tetragonal YAg2Ga2 (I4/mmm, no. 139) by revTPSS -> E_form -0.41 eV atom⁻¹
tetragonal AgYSn2 (P4/mmm, no. 123), in the MgYSn2 lattice by PBEsol (remark: without LO-TO splitting) -> highest optical phonon frequency at Γ 175 cm^-1